Simulation summary

formula & space group & functional & volume per atom [Å³ per atom] \\
\hline
MgCrCo$_{2}$B$_{4}$ & Pmmm & rVV10 & 9.1 \\